Computed values

Q: What does harmonic transition-state theory on optB88-vdW//rev-vdW-DF2 give for the H₂O₂* + Cl* → OOH* + HCl* step on the (111) surface of Rh (remark: the same calculation in rev-vdW-DF2 missed its lab check on barriers; only an estimate, as no saddle converged)?
A: The log10 of the forward rate constant in s⁻¹ at 200 °C, per site at unit coverages is 2.7, the log10 of the forward rate constant in s⁻¹ at 300 °C, per site at unit coverages is 4.7 and the log10 of the forward rate constant in s⁻¹ at 400 °C, per site at unit coverages is 6.0.

Q: What does harmonic transition-state theory on optB88-vdW//rev-vdW-DF2 give for MoCl₂* → MoCl* + Cl* on Mo(110) precovered with 7.1 Cl/nm² (1.12 nm² of surface per periodic cell) (remark: the same calculation in rev-vdW-DF2 missed its lab check on clean surfaces' barriers; the layer rearranges into a higher form than its reference, and a lower one may exist; the saddle has no imaginary mode on a rigid slab)?
A: The 200 °C forward rate constant, log10(k/s⁻¹) is 6.0, the 300 °C forward rate constant, log10(k/s⁻¹) is 7.2, the 400 °C forward rate constant, log10(k/s⁻¹) is 7.9 and the log10 of the backward rate constant in site⁻¹ s⁻¹ at 300 °C and unit coverages is 7.9.

Task: estimate the harmonic transition-state theory on rev-vdW-DF2 result for c-[CCHCHCHCH]* + O* → c-[CCCHCHCH]* + OH* on Ru(101̄1) (remark: this method missed its lab check on barriers).
Answer: log10 of the forward rate constant in s⁻¹ at 200 °C, per site at unit coverages -2.0, log10 of the forward rate constant in s⁻¹ at 300 °C, per site at unit coverages 0.6, log10 of the forward rate constant in s⁻¹ at 400 °C, per site at unit coverages 2.5 and log10 of the backward rate constant in site⁻¹ s⁻¹ at 300 °C and unit coverages 4.6

Task: estimate the harmonic transition-state theory on RPBE//rev-vdW-DF2 result for the reaction CH* → C* + H* on Ni/Si-terminated NiSi(111) precovered with 7.8 Si per nm² (1.16 nm² cell) (remark: the surface itself rearranges).
Answer: 200 °C forward rate constant, log10(k/s⁻¹) -7.8, 300 °C forward rate constant, log10(k/s⁻¹) -4.1, 400 °C forward rate constant, log10(k/s⁻¹) -1.5 and log10 of the backward rate constant in site⁻¹ s⁻¹ at 300 °C and unit coverages 0.5

Q: What does harmonic transition-state theory on r2SCAN+rVV10//rev-vdW-DF2 give for scission of SiF₂CH₃* into SiFCH₃* and F* on Si-terminated MnP-type RhSi(011) (cell axes ordered b < a < c) (remark: the same calculation in rev-vdW-DF2 missed its lab check on barriers; the saddle has no imaginary mode on a rigid slab)?
A: The 200 °C forward rate constant, log10(k/s⁻¹) is 11.6, the 300 °C forward rate constant, log10(k/s⁻¹) is 11.7, the 400 °C forward rate constant, log10(k/s⁻¹) is 11.7 and the log10 of the backward rate constant in site⁻¹ s⁻¹ at 300 °C and unit coverages is 7.8.

Task: estimate the harmonic transition-state theory on optB88-vdW//rev-vdW-DF2 result for the reaction CHCHCC* → CCHCC* + H* on Si-terminated PtSi(011) (axes b < a < c) (remark: the same calculation in rev-vdW-DF2 missed its lab check on barriers).
Answer: 200 °C forward rate constant, log10(k/s⁻¹) -5.7, 300 °C forward rate constant, log10(k/s⁻¹) -2.5, 400 °C forward rate constant, log10(k/s⁻¹) -0.2 and log10 of the backward rate constant in site⁻¹ s⁻¹ at 300 °C and unit coverages 3.6

Q: What does harmonic transition-state theory on RPBE//rev-vdW-DF2 give for the reaction AlH2(Cp)* → AlH2* + (Cp)* on Al/Sc-terminated Al3Sc(111)?
A: The 200 °C forward rate constant, log10(k/s⁻¹) is 10.4, the 300 °C forward rate constant, log10(k/s⁻¹) is 10.8, the 400 °C forward rate constant, log10(k/s⁻¹) is 11.1, the log10 of the backward rate constant in site⁻¹ s⁻¹ at 300 °C and unit coverages is 3.9 and the common logarithm of the reaction probability per molecule striking the surface from the gas at 300 °C is -0.8.

Q: What does harmonic transition-state theory on optB88-vdW//rev-vdW-DF2 give for the reaction TiBr* + H* → Ti* + HBr* on Si-terminated C49-TiSi2(021) (axes a < c < b) (remark: the same calculation in rev-vdW-DF2 missed its lab check on barriers; only an estimate, as no saddle converged)?
A: The log10 of the forward rate constant in s⁻¹ at 200 °C, per site at unit coverages is -13.0, the log10 of the forward rate constant in s⁻¹ at 300 °C, per site at unit coverages is -8.4, the log10 of the forward rate constant in s⁻¹ at 400 °C, per site at unit coverages is -5.1 and the log10 of the backward rate constant in site⁻¹ s⁻¹ at 300 °C and unit coverages is 12.0.